Computed values

Be2YN2Cl (space group P-6m2) by PBE => effective mass of electrons 1.06 m_e
Bi2O2S (space group I4/mmm) by GLLB-SC => effective mass of electrons 0.24 m_e